DFT results

Mg3Zn3S4Te2 (P3m1), Br substituting for S (site 2 of 4), 1 in 12 by DFT (r2SCAN) (remark: doubtful) → substitution energy 1.2 eV
NiV2Se6 (C2/m), Sn substituting for V, 1 in 6 by DFT (LDA) (remark: doubtful: it includes the strain energy of another functional's geometry) → substitution energy 2.8 eV
BeLa₃LuS₇ (P6₃, No. 173), antimony atom occupying a sulfur lattice site (site 1 of 3), on 1 of 14 sublattice sites by hybrid DFT (HSE06) (remark: doubtful: it includes the strain energy of another functional's geometry) → substitution energy 3.9 eV
Au₃RbSi (R3, No. 146), germanium atom occupying a silicon lattice site, on 1 of 7 sublattice sites by hybrid DFT (HSE06) → substitution energy 0.1 eV
AlIn₃N₃P (P3m1, No. 156), carbon atom occupying a nitrogen lattice site (next to 1 Al), on 1 of 12 sublattice sites by DFT (PBEsol) → substitution energy 2.4 eV
AuCu₄Er (F4̄3m, No. 216), hafnium atom occupying an erbium lattice site, on 1 of 4 sublattice sites by MACE-MPA-0 (machine-learned potential) → substitution energy 0.5 eV
CoTa₂ (I4/mcm, No. 140), cadmium atom occupying a tantalum lattice site, on 1 of 16 sublattice sites by PET-MAD-S 1.6 (machine-learned potential) → substitution energy 1.6 eV
TiMo3S2Te6 (Pm), Fe substituting for Mo (next to 2 S and 4 Te), 1 in 6 by SevenNet-0 (machine-learned potential) (remark: doubtful: it includes the strain energy of another functional's geometry) → substitution energy 1.3 eV
AuCa₄Mg (F4̄3m, No. 216), lithium atom occupying a magnesium lattice site, on 1 of 4 sublattice sites by hybrid DFT (HSE06) → substitution energy 0.2 eV
BiSb₂Te₃ (P3̄m1, No. 164), iodine atom occupying a tellurium lattice site (next to 3 Sb), on 1 of 18 sublattice sites by r2SCAN+rVV10 (remark: doubtful) → substitution energy 0.2 eV
Hf₅N₂Zr₂ (C2/m, No. 12), carbon atom occupying a nitrogen lattice site, on 1 of 8 sublattice sites by DFT (PBEsol) (remark: doubtful: two programs disagree under PBEsol) → substitution energy 2.2 eV
6R-Se₂Ta, cadmium atom occupying a tantalum lattice site (site 1 of 2), on 1 of 8 sublattice sites by DFT (LDA) (remark: doubtful: it includes the strain energy of another functional's geometry) → substitution energy 2.9 eV
Cu₉Ga₂Sc (C2/m, No. 12), mercury atom occupying a gallium lattice site, on 1 of 6 sublattice sites by BEEF-vdW (remark: doubtful: it includes the strain energy of another functional's geometry) → substitution energy 0.6 eV
Au₂LaZn₂ (I4/mmm, No. 139), magnesium atom occupying a zinc lattice site, on 1 of 10 sublattice sites by MACE-MPA-0 (machine-learned potential) → substitution energy -0.3 eV
P₂TiW (P3̄m1, No. 164), molybdenum atom occupying a tungsten lattice site, on 1 of 9 sublattice sites by DFT (PBEsol) → substitution energy -0.4 eV
Al₂N₈Zn₃Zr₃ (Cm, No. 8), sulfur atom occupying a nitrogen lattice site (site 5 of 6), on 1 of 16 sublattice sites by r2SCAN+rVV10 → substitution energy -0.6 eV